Crystal	Symmetry	System	Theory	Remark	Surface energy σ [J/m²]
Ge3TeSe2	P3m1	(10-13) surface	r2SCAN+rVV10	-	0.4
Hg2CdSeS2	Cm	(310) surface	r2SCAN	-	0.3
ScRh2Si	Cmcm	(021) surface	r2SCAN	-	1.8
Cs2Pb2Te3	C2/c	(20-1) surface	r2SCAN+rVV10	perhaps lowered by a distortion	0.2
(110)-oriented orthorhombic CdSiN2 surface	Pna2_1	-	r2SCAN+rVV10	may be polar	2.2
(100)-oriented orthorhombic GaNiLu surface	Pnma	NM calculation	r2SCAN	-	1.6
(111)-oriented orthorhombic Fe5B6 surface	Cmmm	-	r2SCAN+rVV10	-	2.2
(10-1)-oriented monoclinic Cu31Ba16LiO32 surface	C2/m	-	r2SCAN	may be polar	0.8